{"formula": "ZnInGaO4", "sg": "R3m", "case": "Bi on Ga's site, with the pure elements as reservoirs", "xc": "r2SCAN with HSE06 band edges", "remark": "not checked against measurements", "formation energy with Fermi level in mid gap [eV]": 3.73, "most stable charge with Fermi level in mid gap [e]": 1}